First-principles data

Within r2SCAN+U, monoclinic W2CuYbO8 [P2/c] is found to have a calculated E_gap of 0.00 eV.